ferroelectric α-K2ZnBr4 [P21], neutral Br vacancy (site 4 of 4), 28-atom cell by r²SCAN -> mean outward NN displacement Δr around the defect -0.294 Å, largest displacement magnitude among host-lattice atoms 0.314 Å